compound	space group	theory	remark	net magnetic moment μ [μB per atom]
PtAu2O5	P21/c	r2SCAN	-	0.0
AuBO2	I-4m2	r2SCAN	-	0.0
ZrCoNi2P	Pmmn	r2SCAN+rVV10	the magnetic order is undecided	0.5
Nb3N2	R-3c	PBEsol	-	0.0
TiFeZn	P3m1	r2SCAN	-	0.4
Zn6Mn2As2Te5	P42/nmc	r2SCAN+rVV10	-	0.0
VNi3P3	Cmc21	r2SCAN+rVV10	-	0.0
CuFeRh2O5	P-6m2	r2SCAN+U	the magnetic order is undecided	0.0
RhHfO2(BO3)	Pc	r2SCAN	-	0.0
Fr2TlSb	Fm-3m	r2SCAN	-	0.0
Cu9Nb10F60	I4/m	r2SCAN+U	the magnetic order is undecided	0.0
CuSc2Te2F4	Cmcm	r2SCAN+rVV10	-	0.0